CrB-type NbB (space group Cmcm) / HSE06 / formation energy -0.93 eV per atom
Sn3ZnSr (space group I4mm) / SOGGA11 / formation energy -0.48 eV per atom
SnCuAuZr (space group F-43m) / PBEsol / formation energy -0.25 eV per atom
KNaSeO4 (space group I-4) / HSE06 / formation energy -1.42 eV per atom
AlRbC2O6 (space group R-3) / HSE06 / formation energy -2.01 eV per atom
SrAg2I4 (space group C2/m) / r²SCAN / formation energy -1.13 eV per atom
ScBa2AsS6 (space group Fm-3m) / r²SCAN / formation energy -1.42 eV per atom
ZnPb4S5 (space group I-4m2) / r2SCAN+rVV10 / formation energy -0.50 eV per atom
Ru2FeLaSr2O9 (space group P-3m1) / PBEsol / formation energy -2.06 eV per atom
Y4In3GaSe2 (space group Pm) / MS1 (remark: doubtful: it includes the strain energy of another functional's geometry) / formation energy -1.06 eV per atom
BiZnCa (space group I4/mmm) / HSE06 / formation energy -0.45 eV per atom
IrScLiSb (space group F-43m) / PBEsol / formation energy -0.81 eV per atom
CdNaCsSe2 (space group I-4m2) / PET-OMat-S (machine-learned potential) / formation energy -0.98 eV per atom
Au5Pt (space group Cmmm) / SevenNet-l3i5 (machine-learned potential) / formation energy 0.04 eV per atom
GaOsOCl4 (space group C2/m) / HSE06 (remark: doubtful: it includes the strain energy of another functional's geometry) / formation energy -0.64 eV per atom
Rh3W (space group P63/mmc) / MACE-MPA-0 (machine-learned potential) / formation energy -0.27 eV per atom
InGa4Sb5 (space group Imm2) / r²SCAN / formation energy -0.23 eV per atom
Hg4SnSe4Te (space group R3m) / rVV10 / formation energy -0.13 eV per atom
Zn4CaO5 (space group C2/m) / HSE06 / formation energy -1.70 eV per atom
InCu2Mg (space group P4/mmm) / HSE06 / formation energy -0.09 eV per atom
LaCaS2F (space group P4/nmm) / PBEsol / formation energy -2.59 eV per atom
Pb9GdLa2 (space group P-3m1) / SevenNet-l3i5 (machine-learned potential) / formation energy -0.42 eV per atom
Zn2La3Sr (space group P4/mmm) / PET-OMAD-S (machine-learned potential) / formation energy -0.22 eV per atom
SnCu2Au (space group I-4m2) / mBEEF (remark: doubtful: it includes the strain energy of another functional's geometry) / formation energy -0.05 eV per atom
MgSb2 (space group I4122) / SevenNet-0 (machine-learned potential) / formation energy -0.10 eV per atom
MgCa2NP (space group P4/mmm) / PBEsol / formation energy -1.01 eV per atom
Mg3GeO (space group Pm-3m) / PBEsol / formation energy -1.12 eV per atom
MgCdZn5S7 (space group R3m) / MACE-MPA-0 (machine-learned potential) / formation energy -0.86 eV per atom
MoHf3C4 (space group Pm-3m) / HSE06 (remark: doubtful: it includes the strain energy of another functional's geometry) / formation energy -0.75 eV per atom
CaHfSb (space group P4/nmm) / optB88-vdW / formation energy -0.71 eV per atom
BeZnTe2 (space group P3m1) / PBEsol+SOC (remark: doubtful: it includes the strain energy of another functional's geometry) / formation energy -0.32 eV per atom
SnCsCl3 (space group Pnma) / PET-OMAD-S+D3(BJ) (machine-learned potential) / formation energy -1.60 eV per atom